{"compound": "amorphous indium gallium zinc oxide with an atomic ratio of In:Ga:Zn = 10:1:1", "system": "O atom (neighbours In at 2.11 Å (which has 6 O), In at 2.12 Å (4 O), Zn at 2.13 Å (4 O), In at 2.28 Å (3 O); 3.35 Å from the defect) at an O vacancy (charge 0; the missing O was bonded to 3 In; nearest metals In at 1.3 Å, In at 1.9 Å, In at 2.5 Å, In at 3.6 Å and In at 3.6 Å), 1 eV broadening, energy scale calibrated to ZnO's measured peak", "method": "r2SCAN with a full core hole", "remark": "such values missed their lab check; a learned potential made the glass; includes a lasting rearrangement of the glass", "onset of the O K-edge absorption (where the cross-section reaches 0.25 Mb) [eV]": 531.48, "centroid of the O K-edge absorption (over 528 to 548 eV) [eV]": 538.12, "peak energy of the O K-edge absorption (1st of 2 peaks) [eV]": 533.1, "peak energy of the O K-edge absorption (2nd of 2 peaks) [eV]": 538.2}
{"compound": "amorphous Ga2O3", "system": "O atom (neighbours Ga at 1.87 Å (which has 4 O), Ga at 1.89 Å (5 O), Ga at 2.07 Å (6 O), Ga at 2.32 Å (5 O)), defect-free, quenched sample 4, 1 eV broadening, energy scale calibrated to ZnO's measured peak", "method": "r2SCAN with a full core hole", "remark": "such values missed their lab check; a learned potential made the glass", "onset of the O K-edge absorption (where the cross-section reaches 0.25 Mb) [eV]": 532.77, "centroid of the O K-edge absorption (over 528 to 548 eV) [eV]": 538.91, "peak energy of the O K-edge absorption (1st of 3 peaks) [eV]": 534.4, "peak energy of the O K-edge absorption (2nd of 3 peaks) [eV]": 537.7, "peak energy of the O K-edge absorption (3rd of 3 peaks) [eV]": 540.5}
{"compound": "a-InGaZnO4 (cooling rate 270 K/ps)", "system": "O atom (neighbours Zn at 2.06 Å (which has 5 O), In at 2.10 Å (5 O), In at 2.14 Å (6 O), In at 2.30 Å (7 O)), defect-free, quenched sample 4, 1 eV broadening, energy scale calibrated to ZnO's measured peak", "method": "r2SCAN with half a core hole", "remark": "such values missed their lab check; a learned potential made the glass", "onset of the O K-edge absorption (where the cross-section reaches 0.25 Mb) [eV]": 531.39, "centroid of the O K-edge absorption (over 528 to 548 eV) [eV]": 538.58, "peak energy of the O K-edge absorption (1st of 3 peaks) [eV]": 533.4, "peak energy of the O K-edge absorption (2nd of 3 peaks) [eV]": 536.0, "peak energy of the O K-edge absorption (3rd of 3 peaks) [eV]": 539.6}
{"compound": "amorphous In-Ga oxide (In:Ga = 3:1)", "system": "O atom (neighbours In at 2.04 Å (which has 6 O), In at 2.10 Å (6 O), In at 2.11 Å (6 O)), defect-free, quenched sample 3, 1 eV broadening, energy scale calibrated to ZnO's measured peak", "method": "r2SCAN with half a core hole", "remark": "such values missed their lab check; a learned potential made the glass", "onset of the O K-edge absorption (where the cross-section reaches 0.25 Mb) [eV]": 530.89, "centroid of the O K-edge absorption (over 528 to 548 eV) [eV]": 538.53, "peak energy of the O K-edge absorption (1st of 4 peaks) [eV]": 533.1, "peak energy of the O K-edge absorption (2nd of 4 peaks) [eV]": 535.2, "peak energy of the O K-edge absorption (3rd of 4 peaks) [eV]": 538.2, "peak energy of the O K-edge absorption (4th of 4 peaks) [eV]": 541.8}
{"compound": "a-InZnO (In:Zn = 1:3)", "system": "O atom (neighbours Zn at 1.91 Å (which has 3 O), Zn at 2.00 Å (4 O), Zn at 2.01 Å (4 O), In at 2.14 Å (5 O); 3.08 Å from the defect) at an O vacancy (charge +2; the missing O was bonded to 2 In and 2 Zn; nearest metals In at 2.2 Å, Zn at 2.5 Å, Zn at 2.5 Å, In at 2.7 Å and In at 3.2 Å), 1 eV broadening, energy scale calibrated to ZnO's measured peak", "method": "r2SCAN with a full core hole", "remark": "such values missed their lab check; a learned potential made the glass", "onset of the O K-edge absorption (where the cross-section reaches 0.25 Mb) [eV]": 531.87, "centroid of the O K-edge absorption (over 528 to 548 eV) [eV]": 538.69, "peak energy of the O K-edge absorption (1st of 2 peaks) [eV]": 533.8, "peak energy of the O K-edge absorption (2nd of 2 peaks) [eV]": 541.9}
{"compound": "amorphous indium gallium zinc oxide with an atomic ratio of In:Ga:Zn = 2:2:1", "system": "O atom (of a hydroxyl; neighbours Zn at 1.99 Å (which has 4 O), In at 2.16 Å (6 O), In at 2.51 Å (6 O); H at 0.971 Å; 0.97 Å from the defect) at interstitial H (charge +1; as a hydroxyl; nearest metals Zn at 2.3 Å, In at 2.5 Å, Zn at 2.6 Å, In at 2.6 Å and In at 2.8 Å), 1 eV broadening, energy scale calibrated to ZnO's measured peak", "method": "r2SCAN with a full core hole", "remark": "such values missed their lab check; a learned potential made the glass", "onset of the O K-edge absorption (where the cross-section reaches 0.25 Mb) [eV]": 533.68, "centroid of the O K-edge absorption (over 528 to 548 eV) [eV]": 539.16, "peak energy of the O K-edge absorption (1st of 2 peaks) [eV]": 535.8, "peak energy of the O K-edge absorption (2nd of 2 peaks) [eV]": 539.0}
{"compound": "amorphous In-Ga-Zn oxide (In:Ga:Zn = 1:1:4)", "system": "O atom (neighbours Ga at 1.82 Å (which has 4 O), Ga at 1.87 Å (4 O), Zn at 2.02 Å (5 O)), defect-free, quenched sample 2, rearranged to a lower form, 1 eV broadening, energy scale calibrated to ZnO's measured peak", "method": "r2SCAN with a full core hole", "remark": "such values missed their lab check; a learned potential made the glass", "onset of the O K-edge absorption (where the cross-section reaches 0.25 Mb) [eV]": 532.18, "centroid of the O K-edge absorption (over 528 to 548 eV) [eV]": 538.84, "peak energy of the O K-edge absorption (1st of 3 peaks) [eV]": 535.1, "peak energy of the O K-edge absorption (2nd of 3 peaks) [eV]": 537.6, "peak energy of the O K-edge absorption (3rd of 3 peaks) [eV]": 544.0}
{"compound": "amorphous indium gallium zinc oxide with an atomic ratio of In:Ga:Zn = 1:3:2", "system": "O atom (neighbours Ga at 1.88 Å (which has 4 O), Ga at 1.93 Å (5 O), Zn at 1.93 Å (4 O)), defect-free, quenched sample 1, 1 eV broadening, energy scale calibrated to ZnO's measured peak", "method": "r2SCAN with a full core hole", "remark": "such values missed their lab check; a learned potential made the glass", "onset of the O K-edge absorption (where the cross-section reaches 0.25 Mb) [eV]": 532.75, "centroid of the O K-edge absorption (over 528 to 548 eV) [eV]": 538.69, "peak energy of the O K-edge absorption (the only peak) [eV]": 534.5}
{"compound": "a-InZnO (In:Zn = 1:1)", "system": "O atom (of a hydroxyl; neighbours In at 2.15 Å (which has 6 O), In at 2.16 Å (5 O), In at 2.64 Å (6 O); H at 0.970 Å; 0.97 Å from the defect) at interstitial H (charge +1; as a hydroxyl; nearest metals In at 2.5 Å, In at 2.6 Å, In at 2.9 Å, In at 3.2 Å and Zn at 3.2 Å), 1 eV broadening, energy scale calibrated to ZnO's measured peak", "method": "r2SCAN with a full core hole", "remark": "such values missed their lab check; a learned potential made the glass; includes a lasting rearrangement of the glass", "onset of the O K-edge absorption (where the cross-section reaches 0.25 Mb) [eV]": 533.47, "centroid of the O K-edge absorption (over 528 to 548 eV) [eV]": 539.07, "peak energy of the O K-edge absorption (1st of 2 peaks) [eV]": 535.6, "peak energy of the O K-edge absorption (2nd of 2 peaks) [eV]": 541.6}
{"compound": "amorphous In-Ga-Zn oxide (In:Ga:Zn = 5:1:3)", "system": "mean spectrum of 8 random O atoms, defect-free, quenched sample 2, 1 eV broadening, energy scale calibrated to ZnO's measured peak", "method": "r2SCAN with a full core hole", "remark": "such values missed their lab check; a learned potential made the glass", "onset of the O K-edge absorption (where the cross-section reaches 0.25 Mb) [eV]": 531.74, "centroid of the O K-edge absorption (over 528 to 548 eV) [eV]": 538.38, "peak energy of the O K-edge absorption (1st of 2 peaks) [eV]": 533.8, "peak energy of the O K-edge absorption (2nd of 2 peaks) [eV]": 537.0}
{"compound": "amorphous indium gallium zinc oxide with an atomic ratio of In:Ga:Zn = 3:1:1", "system": "O atom (neighbours Ga at 1.99 Å (which has 5 O), In at 2.16 Å (5 O), Ga at 2.20 Å (5 O), In at 2.38 Å (6 O)), defect-free, quenched sample 2, 1 eV broadening, energy scale calibrated to ZnO's measured peak", "method": "r2SCAN with half a core hole", "remark": "such values missed their lab check; a learned potential made the glass", "onset of the O K-edge absorption (where the cross-section reaches 0.25 Mb) [eV]": 531.15, "centroid of the O K-edge absorption (over 528 to 548 eV) [eV]": 538.50, "peak energy of the O K-edge absorption (1st of 4 peaks) [eV]": 533.4, "peak energy of the O K-edge absorption (2nd of 4 peaks) [eV]": 539.1, "peak energy of the O K-edge absorption (3rd of 4 peaks) [eV]": 544.5, "peak energy of the O K-edge absorption (4th of 4 peaks) [eV]": 546.7}
{"compound": "amorphous indium gallium zinc oxide with an atomic ratio of In:Ga:Zn = 2:1:1", "system": "O atom (neighbours Ga at 1.88 Å (which has 4 O), Ga at 2.02 Å (5 O), In at 2.15 Å (6 O), In at 2.40 Å (6 O); 2.6 Å from the defect) at an O vacancy (charge +2; the missing O was bonded to 2 Ga and 1 Zn; nearest metals Zn at 2.0 Å, Ga at 2.2 Å, Ga at 2.3 Å, Ga at 2.5 Å and Ga at 3.3 Å), 1 eV broadening, energy scale calibrated to ZnO's measured peak", "method": "LAK with a full core hole on r2SCAN geometries", "remark": "such values missed their lab check; a learned potential made the glass", "onset of the O K-edge absorption (where the cross-section reaches 0.25 Mb) [eV]": 531.78, "centroid of the O K-edge absorption (over 528 to 548 eV) [eV]": 538.87, "peak energy of the O K-edge absorption (1st of 4 peaks) [eV]": 533.6, "peak energy of the O K-edge absorption (2nd of 4 peaks) [eV]": 537.5, "peak energy of the O K-edge absorption (3rd of 4 peaks) [eV]": 540.7, "peak energy of the O K-edge absorption (4th of 4 peaks) [eV]": 546.5}
{"compound": "amorphous indium gallium zinc oxide with an atomic ratio of In:Ga:Zn = 1:3:6", "system": "O atom (neighbours Ga at 1.80 Å (which has 4 O), Ga at 1.85 Å (4 O), Zn at 2.06 Å (4 O); 3.22 Å from the defect) at an O vacancy (charge +2; the missing O was bonded to 2 Ga and 1 Zn; nearest metals Ga at 1.8 Å, Zn at 2.0 Å, Ga at 2.7 Å, Zn at 3.0 Å and Zn at 3.5 Å), 1 eV broadening, energy scale calibrated to ZnO's measured peak", "method": "r2SCAN with half a core hole", "remark": "such values missed their lab check; a learned potential made the glass; includes a lasting rearrangement of the glass", "onset of the O K-edge absorption (where the cross-section reaches 0.25 Mb) [eV]": 532.61, "centroid of the O K-edge absorption (over 528 to 548 eV) [eV]": 539.02, "peak energy of the O K-edge absorption (1st of 2 peaks) [eV]": 536.6, "peak energy of the O K-edge absorption (2nd of 2 peaks) [eV]": 540.6}
{"compound": "amorphous In-Ga-Zn oxide (In:Ga:Zn = 1:2:1)", "system": "O atom (of a hydroxyl; neighbours Ga at 2.07 Å (which has 5 O), In at 2.23 Å (6 O), In at 2.25 Å (5 O); H at 0.978 Å; 0.98 Å from the defect) at interstitial H (charge +1; as a hydroxyl; nearest metals Ga at 2.5 Å, In at 2.7 Å, Zn at 2.7 Å, In at 2.9 Å and Ga at 2.9 Å), 1 eV broadening, energy scale calibrated to ZnO's measured peak", "method": "LAK with a full core hole on r2SCAN geometries", "remark": "such values missed their lab check; a learned potential made the glass", "onset of the O K-edge absorption (where the cross-section reaches 0.25 Mb) [eV]": 533.81, "centroid of the O K-edge absorption (over 528 to 548 eV) [eV]": 539.72, "peak energy of the O K-edge absorption (1st of 3 peaks) [eV]": 536.2, "peak energy of the O K-edge absorption (2nd of 3 peaks) [eV]": 538.5, "peak energy of the O K-edge absorption (3rd of 3 peaks) [eV]": 545.9}
{"compound": "amorphous indium gallium zinc oxide with an atomic ratio of In:Ga:Zn = 4:1:1", "system": "O atom (neighbours Ga at 1.88 Å (which has 5 O), Ga at 1.94 Å (5 O), Zn at 2.13 Å (6 O), In at 2.49 Å (6 O)), defect-free, quenched sample 2, 1 eV broadening, energy scale calibrated to ZnO's measured peak", "method": "r2SCAN with a full core hole", "remark": "such values missed their lab check; a learned potential made the glass", "onset of the O K-edge absorption (where the cross-section reaches 0.25 Mb) [eV]": 532.45, "centroid of the O K-edge absorption (over 528 to 548 eV) [eV]": 538.61, "peak energy of the O K-edge absorption (1st of 3 peaks) [eV]": 534.8, "peak energy of the O K-edge absorption (2nd of 3 peaks) [eV]": 538.9, "peak energy of the O K-edge absorption (3rd of 3 peaks) [eV]": 544.6}
{"compound": "amorphous In2O3", "system": "O atom (neighbours In at 2.11 Å (which has 5 O), In at 2.13 Å (6 O), In at 2.16 Å (6 O), In at 2.44 Å (5 O)), defect-free, quenched sample 4, 1 eV broadening, energy scale calibrated to ZnO's measured peak", "method": "LAK with a full core hole on r2SCAN geometries", "remark": "such values missed their lab check; a learned potential made the glass", "onset of the O K-edge absorption (where the cross-section reaches 0.25 Mb) [eV]": 531.56, "centroid of the O K-edge absorption (over 528 to 548 eV) [eV]": 538.36, "peak energy of the O K-edge absorption (1st of 2 peaks) [eV]": 533.4, "peak energy of the O K-edge absorption (2nd of 2 peaks) [eV]": 540.3}
{"compound": "a-InGaO (In:Ga = 1:1)", "system": "O atom (neighbours Ga at 1.85 Å (which has 4 O), Ga at 1.91 Å (4 O), Ga at 1.91 Å (4 O)), defect-free, quenched sample 2, 1 eV broadening, energy scale calibrated to ZnO's measured peak", "method": "LAK with a full core hole on r2SCAN geometries", "remark": "such values missed their lab check; a learned potential made the glass", "onset of the O K-edge absorption (where the cross-section reaches 0.25 Mb) [eV]": 533.11, "centroid of the O K-edge absorption (over 528 to 548 eV) [eV]": 538.66, "peak energy of the O K-edge absorption (1st of 3 peaks) [eV]": 535.1, "peak energy of the O K-edge absorption (2nd of 3 peaks) [eV]": 541.3, "peak energy of the O K-edge absorption (3rd of 3 peaks) [eV]": 545.0}
{"compound": "amorphous indium gallium zinc oxide with an atomic ratio of In:Ga:Zn = 5:1:6", "system": "O atom (neighbours Zn at 1.99 Å (which has 4 O), In at 2.12 Å (5 O), In at 2.16 Å (5 O)), defect-free, quenched sample 2, 1 eV broadening, energy scale calibrated to ZnO's measured peak", "method": "LAK with a full core hole on r2SCAN geometries", "remark": "such values missed their lab check; a learned potential made the glass", "onset of the O K-edge absorption (where the cross-section reaches 0.25 Mb) [eV]": 530.96, "centroid of the O K-edge absorption (over 528 to 548 eV) [eV]": 538.18, "peak energy of the O K-edge absorption (1st of 3 peaks) [eV]": 532.5, "peak energy of the O K-edge absorption (2nd of 3 peaks) [eV]": 538.9, "peak energy of the O K-edge absorption (3rd of 3 peaks) [eV]": 542.1}
{"compound": "amorphous indium gallium zinc oxide with an atomic ratio of In:Ga:Zn = 3:1:2", "system": "O atom (neighbours Zn at 1.89 Å (which has 4 O), In at 2.06 Å (6 O), In at 2.11 Å (5 O)), defect-free, quenched sample 1, 1 eV broadening, energy scale calibrated to ZnO's measured peak", "method": "r2SCAN with a full core hole", "remark": "such values missed their lab check; a learned potential made the glass", "onset of the O K-edge absorption (where the cross-section reaches 0.25 Mb) [eV]": 531.32, "centroid of the O K-edge absorption (over 528 to 548 eV) [eV]": 538.52, "peak energy of the O K-edge absorption (1st of 2 peaks) [eV]": 533.9, "peak energy of the O K-edge absorption (2nd of 2 peaks) [eV]": 537.4}
{"compound": "amorphous In-Ga-Zn oxide (In:Ga:Zn = 1:1:2)", "system": "O atom (neighbours Ga at 1.82 Å (which has 4 O), In at 2.09 Å (5 O), In at 2.13 Å (5 O); 2.74 Å from the defect) at an O vacancy (charge +2; the missing O was bonded to 1 In and 2 Ga; nearest metals In at 2.2 Å, Ga at 3.0 Å, Ga at 3.0 Å, Zn at 3.1 Å and Ga at 3.4 Å), 1 eV broadening, energy scale calibrated to ZnO's measured peak", "method": "r2SCAN with a full core hole", "remark": "such values missed their lab check; a learned potential made the glass", "onset of the O K-edge absorption (where the cross-section reaches 0.25 Mb) [eV]": 531.44, "centroid of the O K-edge absorption (over 528 to 548 eV) [eV]": 538.34, "peak energy of the O K-edge absorption (1st of 3 peaks) [eV]": 533.1, "peak energy of the O K-edge absorption (2nd of 3 peaks) [eV]": 538.4, "peak energy of the O K-edge absorption (3rd of 3 peaks) [eV]": 540.4}
{"compound": "amorphous In-Ga-Zn oxide (In:Ga:Zn = 4:2:3)", "system": "O atom (neighbours Zn at 1.93 Å (which has 4 O), Zn at 2.02 Å (4 O), In at 2.06 Å (5 O)), defect-free, quenched sample 1, 1 eV broadening, energy scale calibrated to ZnO's measured peak", "method": "LAK with a full core hole on r2SCAN geometries", "remark": "such values missed their lab check; a learned potential made the glass", "onset of the O K-edge absorption (where the cross-section reaches 0.25 Mb) [eV]": 531.07, "centroid of the O K-edge absorption (over 528 to 548 eV) [eV]": 538.40, "peak energy of the O K-edge absorption (1st of 3 peaks) [eV]": 534.2, "peak energy of the O K-edge absorption (2nd of 3 peaks) [eV]": 541.2, "peak energy of the O K-edge absorption (3rd of 3 peaks) [eV]": 546.4}
{"compound": "amorphous In-Ga-Zn oxide (In:Ga:Zn = 2:1:2)", "system": "O atom (neighbours Ga at 1.85 Å (which has 4 O), Zn at 1.91 Å (4 O), Zn at 2.05 Å (5 O), Zn at 2.08 Å (5 O)), defect-free, quenched sample 3, 1 eV broadening, energy scale calibrated to ZnO's measured peak", "method": "r2SCAN with a full core hole", "remark": "such values missed their lab check; a learned potential made the glass", "onset of the O K-edge absorption (where the cross-section reaches 0.25 Mb) [eV]": 533.01, "centroid of the O K-edge absorption (over 528 to 548 eV) [eV]": 538.63, "peak energy of the O K-edge absorption (1st of 2 peaks) [eV]": 535.4, "peak energy of the O K-edge absorption (2nd of 2 peaks) [eV]": 542.3}